Calculated properties

When Br substituting for Se in Mo2S2SeTe (space group P-6m2) (1 in 6) is calculated with LDA (remark: doubtful: it includes the strain energy of another functional's geometry), the substitution energy is 0.50 eV.
We ran SevenNet-0 (machine-learned potential) on Ge substituting for Al (site 3 of 3) in Ca2MgAu3Al4 (space group C222) (1 in 12) and found that its substitution energy is -0.26 eV.
We ran PBEsol on As substituting for Sc in rock-salt ScS (space group Fm-3m) (1 in 16) and found that its substitution energy is 5.98 eV.
We ran HSE06 on a lithium substitutional on copper (4-fold site) in La₂PdCu₃Al₄ (space group #21) (1 in 9) (remark: doubtful: it includes the strain energy of another functional's geometry) and found that its substitution energy is 0.37 eV.
When Ti substituting for Ga in wurtzite GaN (space group P63mc) (1 in 24) is calculated with HSE06 (remark: doubtful: it includes the strain energy of another functional's geometry), the substitution energy is -0.75 eV.
When Co substituting for Pt (site 2 of 3) in La3Pt4 (space group R-3) (1 in 16) is calculated with r2SCAN, the substitution energy is 2.83 eV.
When a lead substitutional on gallium (next to 3 As and 1 P) in ordered GaP₀.₁₂₅As₀.₈₇₅ (space group #121) (1 in 16) is calculated with HSE06 (remark: doubtful), the substitution energy is 2.23 eV.
We ran r2SCAN on a sulfur substitutional on carbon in Ti₂AlC MAX phase (space group #194) (1 in 8) and found that its substitution energy is 0.13 eV.
When an iron substitutional on molybdenum (next to 2 Mo and 6 V) in V₃Mo₄ (space group #148) (1 in 16) is calculated with LDA (remark: doubtful: it includes the strain energy of another functional's geometry), the substitution energy is 0.10 eV.
When a vanadium substitutional on titanium (site 2 of 2) in TiSiC₂ (space group #160) (1 in 8) is calculated with PBEsol (remark: doubtful), the substitution energy is 0.75 eV.
When a cadmium substitutional on zinc in Nb₄ZnSnC₂ (space group #187) (1 in 4) is calculated with PET-OMat-S (machine-learned potential), the substitution energy is 0.25 eV.
When a hafnium substitutional on tantalum in TaNb₂Rh₃ (space group #123) (1 in 4) is calculated with r2SCAN+rVV10, the substitution energy is -0.23 eV.
We ran PBEsol on an oxygen substitutional on nitrogen (site 1 of 2) in CaSiN₂ (space group #33) (1 in 16) and found that its substitution energy is -0.78 eV.
We ran HSE06 on Co substituting for Ti in B11 TiAu (space group P4/nmm) (1 in 16) (remark: doubtful: the cells may be in different spin or electronic states, so their differences needn't come from the stated change) and found that its substitution energy is 1.18 eV.
We ran r2SCAN on a copper substitutional on calcium in Ca₆MoO₈ (space group #139) (1 in 12) (remark: doubtful: it includes the strain energy of another functional's geometry) and found that its substitution energy is 4.85 eV.
We ran HSE06 on a germanium substitutional on arsenic in CuGa₃As₂Se₂ (space group #115) (1 in 8) and found that its substitution energy is 1.47 eV.